DFT results

substrate-free ZrO2 film with a thickness of 6 cation layers, cut parallel to the (100) plane of the polar Pca21 crystal, Ca-doped in the second cation plane, 1 Zr replaced and 1 O removed per 1×2 cell of 51 Å², no adsorbates, polar axis c by LDA on r²SCAN+rVV10 geometries (remark: not checked against measurements) → doping energy per Ca atom, rock-salt CaO source and m-ZrO2 sink 0.428 eV per Ca, dopant-induced shift in the vacuum-level step ΔE_vac (dopant side minus far side) 0.49 eV